CaNi3Si2 (P6/mmm, No. 191), V_{Si}^×, 36-atom simulation cell / hybrid DFT (HSE06) / mean density of states in a window of roughly ±0.4 eV centred on EF 0.419 states/eV per atom
MgAl11N8As4 (P3m1), far pair / HSE12s / mean density of states in a window of roughly ±0.4 eV centred on EF 0.060 states/eV per atom
Hf4Zr3C2N5 (P1) / mBEEF / mean density of states in a window of roughly ±0.4 eV centred on EF 0.266 states/eV per atom
Co2AlGe (P4/mmm, No. 123), Si_{Ge}, site fraction 1/8 / OFR2 / mean density of states in a window of roughly ±0.4 eV centred on EF 0.518 states/eV per atom